Relaxed structures from a DFT study of a Ge dangling bond (backed by two Ge and one O) near the interface of Al2O3 on Ge(001)

They can include metastable forms and reference structures, such as a clean host or a free molecule. Learned potentials proposed many of the starting structures, and made any amorphous part.

A reaction's end (Al52Ge96H6O90), relaxed in HSE06:
244
Lattice="11.3521 0 0 0 11.3521 0 0.9681 0.4424 29.8057" pbc="T T T"
O 8.533 8.735 0.095
Ge 4.382 4.237 0.493
Ge 5.064 10.494 0.515
Ge 2.064 1.957 0.557
Ge 7.487 1.406 0.707
Ge 10.62 4.862 0.77
Ge 1.081 6.551 0.819
Ge 7.481 7.435 0.829
Ge 9.877 9.702 0.874
Ge 3.367 0.289 1.906
Ge 5.968 2.924 1.918
Ge 0.335 3.039 1.975
Ge 3.087 5.755 1.97
Ge 8.859 5.843 2.111
Ge 0.243 8.477 2.085
Ge 5.891 8.765 2.065
Ge 8.809 0.074 2.209
Ge 1.767 10.115 3.238
Ge 10.314 1.554 3.422
Ge 7.344 4.395 3.373
Ge 4.486 7.239 3.374
Ge 4.643 1.584 3.512
Ge 1.786 4.326 3.498
Ge 10.197 7.228 3.634
Ge 7.383 10.011 3.583
Ge 0.386 0.128 4.805
Ge 8.812 2.974 4.796
Ge 5.951 5.835 4.806
Ge 3.096 8.681 4.784
Ge 6 0.133 4.928
Ge 3.183 2.945 4.924
Ge 0.329 5.755 4.891
Ge 8.802 8.645 5.007
Ge 1.752 1.522 6.307
Ge 7.433 1.566 6.294
Ge 4.579 4.418 6.284
Ge 10.227 4.362 6.269
Ge 1.712 7.246 6.262
Ge 7.358 7.197 6.321
Ge 4.534 10.053 6.259
Ge 10.279 10.104 6.283
Ge 8.855 0.154 7.709
Ge 0.292 2.953 7.686
Ge 5.994 2.987 7.695
Ge 3.144 5.83 7.682
Ge 8.82 5.782 7.694
Ge 0.295 8.645 7.698
Ge 5.948 8.653 7.696
Ge 3.16 11.456 7.713
Ge 4.578 1.546 9.12
Ge 10.251 1.564 9.14
Ge 1.715 4.395 9.099
Ge 7.423 4.376 9.118
Ge 4.545 7.241 9.111
Ge 10.22 7.218 9.127
Ge 1.72 10.055 9.102
Ge 7.398 10.071 9.104
Ge 3.102 2.934 10.52
Ge 5.999 5.825 10.474
Ge 3.11 8.639 10.513
Ge 8.793 8.643 10.542
Ge 11.687 11.491 10.509
Ge 6.023 0.16 10.555
Ge 8.817 2.962 10.552
Ge 11.66 5.81 10.551
Ge 4.57 4.394 11.825
Ge 4.522 10.077 11.881
Ge 10.239 10.113 11.888
Ge 1.696 1.521 12.014
Ge 7.447 1.56 12.03
Ge 10.264 4.344 11.962
Ge 7.358 7.21 11.967
Ge 1.705 7.27 11.984
Ge 5.94 3.043 13.314
Ge 3.181 5.774 13.259
Ge 8.837 5.777 13.333
Ge 5.876 8.665 13.311
Ge 11.63 8.769 13.359
Ge 3.151 11.431 13.397
Ge 8.965 11.513 13.422
Ge 11.559 2.859 13.466
Ge 1.804 4.312 14.643
Ge 7.364 10.093 14.6
Ge 4.652 1.498 14.729
Ge 10.194 7.311 14.692
Ge 7.452 4.328 14.781
Ge 4.476 7.206 14.758
Ge 1.652 10.155 14.921
Ge 10.13 1.623 15.158
Ge 11.775 5.891 15.835
Ge 6.46 0.501 15.973
Ge 6.262 6.062 15.997
Ge 8.553 8.578 16.036
Ge 3.103 2.79 16.108
Ge 2.781 8.358 16.159
Ge 7.928 2.484 16.374
Ge 0.576 0.438 16.563
O 7.457 7.25 16.671
O 1.507 7.064 16.822
H 11.052 5.212 17.013
O 1.766 1.907 17.082
O 6.369 3.142 17.373
O 9.094 9.498 17.384
H 5.961 11.513 17.365
O 3.593 9.122 17.464
O 3.574 3.546 17.644
O 5.783 5.848 17.721
O 8.699 2.337 18.047
O 11.711 10.987 18.071
O 6.475 9.155 18.205
Al 5.245 4.223 18.396
Al 6.596 7.353 18.547
Al 1.836 3.148 18.569
Al 0.985 6.754 18.585
Al 4.782 9.177 18.69
O 1.68 5.087 18.802
Al 7.039 2.402 18.967
O 11.405 3.059 18.973
Al 8.348 9.364 18.99
O 5.786 1.25 19.198
O 1.257 8.322 19.181
O 10.745 6.204 19.325
O 8.137 7.572 19.387
Al 11.692 9.777 19.374
Al 9.859 2.223 19.529
O 5.055 7.678 19.573
O 6.587 3.934 19.73
O 4.357 4.779 19.82
O 10.06 9.157 19.832
O 4.451 10.39 19.927
Al 11.193 4.576 20.022
O 7.708 10.647 20.05
O 2.484 3.01 20.22
Al 6.024 11.28 20.214
O 8.105 1.881 20.331
Al 2.7 4.923 20.325
Al 9.782 7.431 20.325
O 10.262 0.698 20.544
O 9.755 3.737 20.664
O 1.353 10.692 20.689
Al 5.609 4.427 21.13
O 2.943 6.572 21.078
Al 3.091 10.472 21.085
O 1.052 4.96 21.271
Al 4.514 7.494 21.259
Al 8.548 11.663 21.338
Al 11.616 0.438 21.644
Al 8.39 3.119 21.586
O 5.643 6.126 21.69
O 11.155 7.366 21.715
O 8.765 6.977 21.812
Al 2.716 2.39 21.868
Al 1.384 6.603 21.92
O 3.439 0.652 22.007
O 3.505 8.987 22.003
O 6.25 11.513 21.987
O 4.549 3.304 22.053
O 6.232 8.509 22.109
O 0.962 1.892 22.315
O 7.25 4.216 22.32
Al 7.062 6.979 22.276
O 8.81 1.674 22.552
O 8.489 10.34 22.67
Al 4.894 0.594 23.053
Al 10.025 7.1 23.05
Al 6.748 9.869 23.102
O 11.264 10.885 23.145
O 2.566 3.246 23.494
O 1.702 6.691 23.58
Al 4.289 3.458 23.8
Al 3.844 9.063 23.761
O 7.38 6.44 23.944
O 5.098 10.375 23.862
Al 0.885 2.692 24.038
Al 9.75 10.247 23.957
Al 7.099 4.587 24.079
O 10.372 5.786 24.225
O 9.989 8.455 24.169
O 4.819 1.826 24.297
Al 8.864 1.833 24.263
O 10.291 2.892 24.41
O 4.417 7.595 24.397
O 7.374 2.76 24.536
O 5.29 4.775 24.509
O 2.576 10.018 24.636
Al 1.034 10.907 24.552
Al 12.114 5.925 24.723
O 7.117 9.115 24.83
O 1.301 1.231 25.035
O 9.02 11.567 24.975
O 0.855 4.239 25.179
Al 9.928 4.393 25.376
Al 4.88 6.332 25.44
Al 7.616 7.463 25.367
O 8.151 4.706 25.644
O 11.204 10.062 25.575
Al 10.694 8.254 25.929
Al 5.161 1.472 26.04
O 12.003 6.989 26.132
O 6.564 11.731 26.161
Al 7.306 3.232 26.285
Al 6.398 9.977 26.259
O 3.693 0.595 26.443
O 9.02 7.633 26.4
Al 3.226 10.156 26.362
O 6.322 6.872 26.47
Al 2.087 1.445 26.729
O 2.735 3.101 26.69
O 3.743 5.878 26.724
Al 8.384 11.668 26.705
O 5.664 2.992 26.763
O 8.497 2.136 26.89
Al 0.881 3.841 26.956
O 10.423 4.053 27.039
O 2.738 8.518 26.966
O 4.858 9.617 26.951
O 1.67 10.985 27.219
Al 2.12 6.849 27.27
O 7.894 9.961 27.308
Al 11.242 10.565 27.426
O 11.904 2.164 27.459
Al 3.407 4.369 27.636
O 10.677 8.905 27.64
O 9.963 11.735 27.562
Al 10.114 2.265 27.753
O 1.733 5.105 27.863
Al 8.952 8.662 27.929
Al 6.373 6.822 28.28
Al 3.862 8.63 28.426
H 4.834 1.17 28.644
H 5.419 1.632 28.622
O 6.234 5.196 28.902
O 7.977 7.474 28.909
O 2.521 7.34 28.977
H 5.631 10.347 28.998
Al 2.1 11.051 28.989
O 2.503 1.381 29.057
O 5.215 7.781 29.054
H 11 4.999 29.211
O 11.745 10.761 29.291
O 9.578 2.573 29.418
O 3.922 3.793 29.39
O 3.288 9.953 29.429
O 7.37 0.649 29.77
